DFT results

| compound | system | method | remark | Lu segregation energy from the middle of the slab, negative values favourable [eV per Lu] |
|---|---|---|---|---|
| free-standing (100) slab of polar orthorhombic (Pca21) ZrO2 with 6 cation layers | clean 1×2 slab, polar direction c, 1 V_O and 2 substitutional Lu on Zr sites per 51 Å² cell, dopants in cation layer 1 (surface) | one-shot HSE06 on r²SCAN+rVV10 orbitals and geometries | the same calculation in r2SCAN+rVV10 missed its lab check; the doped film is only metastable; the doped film is only metastable with the dopants in the middle; includes a rearrangement of a face with the dopants in the middle | -0.254 |